DFT results

At the r2SCAN+rVV10 level, the band of the bend of CH bonded to two C and Ru (mixed with the skeletal bend at CH bonded to two C and Ru; the 6th highest in wavenumber of 6 such; 5 modes per cell) at the reacting site before the step O-Ru(C5H5)(CO)2* + H2O → O-Ru(OH)(CO)2* + CpH (earlier: RuCpEt(CO)2 binds at O-H and loses Et as C2H6) on hydroxylated α-cristobalite SiO₂(101) (single silanols, 4.9 OH/nm²) (lateral cell size 1.6 nm²) (remark: such values missed their lab check in r2SCAN+rVV10) shows an intensity-weighted band center in the harmonic approximation of 840 cm-1 and a harmonic vibrational frequency upon H-to-D isotopic substitution of 660 cm-1.